PuSBr (No. 59) / r2SCAN+rVV10 / largest spin moment within a sphere: 4.74 μB